r²SCAN on r²SCAN+rVV10 geometries run on bare Cu(100), O atom (in ClMoO2; bonded to Mo, and to Cu of the surface) of reacted MoO2Cl2 (split into ClMoO2 (on Cu) and Cl (on Cu)), coverage 0.99 per nm² (remark: other products may be lower) finished: Q_Bader of O (ground state) = -0.89 e, Bader charge on core-ionised O, counting the hole's positive charge = -0.65 e, extra electrons in the adsorbate's Bader volumes with the core hole relative to the ground state (overestimate of charge transfer) = 0.89